DFT results

orthorhombic ordered Hf0.8Ti0.2C (Immm), under biaxial strain of +0.8% in the (100) plane by r2SCAN → longest Hf bond length in the first coordination shell 2.323 Å, ε⊥ (normal to the (100) plane) -0.360 %
tetragonal ordered Hf0.5Zr0.5NF (P-4m2), +3% axial strain along [110] at fixed cross-section by PBEsol → calculated electronic band gap 3.2 eV
1T-HfSe2, uniaxial strain ∥ [11-20]: -1% by rev-vdW-DF2 → energy relative to the unstrained structure 0.943 meV per atom, applied uniaxial stress (σ > 0 for tension) -1.224 GPa
hexagonal close-packed Mo by PBEsol → DOS(EF) 1.259 states/eV per atom, mean Fermi speed 5.399 10⁵ m/s